Simulation summary

DFT-PBEsol gives migration of the Te_Ge–V_Ge pair in germanium (path: the lowest for long-range travel, charge -2) (remark: the same calculation in r2SCAN missed its lab check) a migration volume (positive if pressure raises the barrier) of -0.5 Å³, a slope of the migration barrier with tensile biaxial strain in the (001) plane (minimum over orientations) of -4 meV/%, a slope of the migration barrier with tensile biaxial strain in the (001) plane (maximum over orientations) of 12 meV/%, a slope of the migration barrier with tensile strain under uniaxial stress along [110] (minimum over orientations) of -24 meV/% and a slope of the migration barrier with tensile strain under uniaxial stress along [110] (maximum over orientations) of 23 meV/%.
DFT-r2SCAN gives Ag migration by the interstitial mechanism in α-Al2O3 in R-3c (path: the lowest for long-range travel within one plane, charge +1) (remark: a rival form or path lies close; not checked against measurements) a migration volume (positive if pressure raises the barrier) of -0.1 Å³, a slope of the migration barrier with tensile biaxial strain in the (001) plane of -36 meV/%, a slope of the migration barrier with tensile strain under uniaxial stress along [100] (minimum over orientations) of -101 meV/% and a slope of the migration barrier with tensile strain under uniaxial stress along [100] (maximum over orientations) of 78 meV/%.
DFT-r2SCAN predicts that interstitial aluminum (Al_i) diffusion in diamond (carbon) (path: the lowest for long-range travel, charge +1) (remark: this method missed its lab check) has a migration volume (positive if pressure raises the barrier) of 1.2 Å³, a slope of the migration barrier with tensile biaxial strain in the (001) plane (minimum over orientations) of -96 meV/%, a slope of the migration barrier with tensile biaxial strain in the (001) plane (maximum over orientations) of -40 meV/%, a slope of the migration barrier with tensile strain under uniaxial stress along [110] (minimum over orientations) of -362 meV/% and a slope of the migration barrier with tensile strain under uniaxial stress along [110] (maximum over orientations) of 268 meV/%.
DFT-HSE06 gives C migration by the vacancy mechanism in wurtzite AlN in P63mc (path: the lowest for long-range travel within one plane, on N's site, paired with a vacancy of N, charge +2) (remark: a rival form or path lies close; not checked against measurements) a migration volume (positive if pressure raises the barrier) of 1.5 Å³, a slope of the migration barrier with tensile biaxial strain in the (001) plane of -32 meV/%, a slope of the migration barrier with tensile strain under uniaxial stress along [100] (minimum over orientations) of -31 meV/% and a slope of the migration barrier with tensile strain under uniaxial stress along [100] (maximum over orientations) of 13 meV/%.
DFT-r2SCAN predicts that interstitial silicon (Si_i) diffusion in HZO in Pc, no. 7 (an ordered alloy, path: the lowest for long-range travel along one line, charge +4) (remark: a rival form or path lies close; not checked against measurements) has a migration volume (positive if pressure raises the barrier) of -3.1 Å³, a slope of the migration barrier with tensile biaxial strain in the (001) plane of 137 meV/% and a slope of the migration barrier with tensile strain under uniaxial stress along [100] of 74 meV/%.
DFT-r2SCAN gives C migration by the vacancy mechanism in wurtzite ZnO in P63mc (path: the lowest for long-range travel, on O's site, paired with a vacancy of O, charge 0) (remark: a rival form or path lies close; not checked against measurements) a migration volume (positive if pressure raises the barrier) of 4.5 Å³, a slope of the migration barrier with tensile biaxial strain in the (001) plane of 83 meV/%, a slope of the migration barrier with tensile strain under uniaxial stress along [100] (minimum over orientations) of -49 meV/% and a slope of the migration barrier with tensile strain under uniaxial stress along [100] (maximum over orientations) of 94 meV/%.
DFT-r2SCAN predicts that interstitial silicon (Si_i) diffusion in ferroelectric orthorhombic hafnium oxide (path: the lowest for long-range travel along one line, charge 0) (remark: a rival form or path lies close; not checked against measurements) has a migration volume (positive if pressure raises the barrier) of 10.0 Å³, a slope of the migration barrier with tensile biaxial strain in the (001) plane of -131 meV/% and a slope of the migration barrier with tensile strain under uniaxial stress along [100] of 8 meV/%.
DFT-PBEsol predicts that migration of the Ga_La–V_La pair in hexagonal lanthanum oxide (path: the lowest for long-range travel within one plane, charge -3) (remark: a rival form or path lies close; not checked against measurements) has a migration volume (positive if pressure raises the barrier) of 6.5 Å³, a slope of the migration barrier with tensile biaxial strain in the (001) plane of 68 meV/%, a slope of the migration barrier with tensile strain under uniaxial stress along [100] (minimum over orientations) of -7 meV/% and a slope of the migration barrier with tensile strain under uniaxial stress along [100] (maximum over orientations) of 33 meV/%.
DFT-r2SCAN predicts that migration of the B_Si–V_Si pair in 4H-silicon carbide (path: the lowest for long-range travel within one plane, charge 0) (remark: a rival form or path lies close; not checked against measurements) has a migration volume (positive if pressure raises the barrier) of 14.0 Å³.
DFT-r2SCAN predicts that interstitial fluorine (F_i) diffusion in iridium (path: the lowest for long-range travel) (remark: the same calculation in PBEsol missed its lab check) has a migration volume (positive if pressure raises the barrier) of 0.2 Å³, a slope of the migration barrier with tensile biaxial strain in the (111) plane (minimum over orientations) of -22 meV/%, a slope of the migration barrier with tensile biaxial strain in the (111) plane (maximum over orientations) of 10 meV/%, a slope of the migration barrier with tensile strain under uniaxial stress along [100] (minimum over orientations) of -22 meV/% and a slope of the migration barrier with tensile strain under uniaxial stress along [100] (maximum over orientations) of 39 meV/%.
DFT-r2SCAN gives interstitial germanium (Ge_i) diffusion in indium phosphide (path: the lowest for long-range travel, charge +2) (remark: this method missed its lab check) a migration volume (positive if pressure raises the barrier) of 3.4 Å³, a slope of the migration barrier with tensile biaxial strain in the (001) plane of -13 meV/%, a slope of the migration barrier with tensile strain under uniaxial stress along [110] (minimum over orientations) of -31 meV/% and a slope of the migration barrier with tensile strain under uniaxial stress along [110] (maximum over orientations) of 18 meV/%.
DFT-PBEsol gives migration of the In_Mo–V_Mo pair in molybdenum (path: the lowest for long-range travel) (remark: this method missed its lab check) a migration volume (positive if pressure raises the barrier) of 0.1 Å³, a slope of the migration barrier with tensile biaxial strain in the (110) plane (minimum over orientations) of -58 meV/%, a slope of the migration barrier with tensile biaxial strain in the (110) plane (maximum over orientations) of 69 meV/%, a slope of the migration barrier with tensile strain under uniaxial stress along [100] (minimum over orientations) of -6 meV/% and a slope of the migration barrier with tensile strain under uniaxial stress along [100] (maximum over orientations) of 9 meV/%.
DFT-PBEsol gives migration of the Be_In–V_In pair in bixbyite indium oxide (path: the lowest for long-range travel, charge -4) (remark: the pair may not be bound; a rival form or path lies close; not checked against measurements) a migration volume (positive if pressure raises the barrier) of 0.6 Å³, a slope of the migration barrier with tensile biaxial strain in the (001) plane (minimum over orientations) of -59 meV/%, a slope of the migration barrier with tensile biaxial strain in the (001) plane (maximum over orientations) of 98 meV/%, a slope of the migration barrier with tensile strain under uniaxial stress along [110] (minimum over orientations) of -73 meV/% and a slope of the migration barrier with tensile strain under uniaxial stress along [110] (maximum over orientations) of 40 meV/%.
DFT-r2SCAN gives interstitial carbon (C_i) diffusion in monoclinic gallium oxide (path: the lowest for long-range travel along one line, charge +4) (remark: a rival form or path lies close; not checked against measurements) a migration volume (positive if pressure raises the barrier) of -0.4 Å³, a slope of the migration barrier with tensile biaxial strain in the (001) plane of 2 meV/% and a slope of the migration barrier with tensile strain under uniaxial stress along [100] of 6 meV/%.
DFT-PBEsol gives migration of the Ru_Ti–V_Ti pair in C54 titanium disilicide in Fddd, no. 70 (path: the lowest for long-range travel along one line) (remark: a rival form or path lies close; not checked against measurements) a migration volume (positive if pressure raises the barrier) of 8.6 Å³, a slope of the migration barrier with tensile biaxial strain in the (001) plane of -127 meV/% and a slope of the migration barrier with tensile strain under uniaxial stress along [100] of -61 meV/%.
DFT-PBEsol predicts that As migration by the interstitial mechanism in CaF2 in Fm-3m (path: the lowest for long-range travel within one plane, charge -1) (remark: a rival form or path lies close; not checked against measurements) has a migration volume (positive if pressure raises the barrier) of -0.5 Å³, a slope of the migration barrier with tensile biaxial strain in the (001) plane (minimum over orientations) of -49 meV/%, a slope of the migration barrier with tensile biaxial strain in the (001) plane (maximum over orientations) of 41 meV/%, a slope of the migration barrier with tensile strain under uniaxial stress along [110] (minimum over orientations) of -91 meV/% and a slope of the migration barrier with tensile strain under uniaxial stress along [110] (maximum over orientations) of 66 meV/%.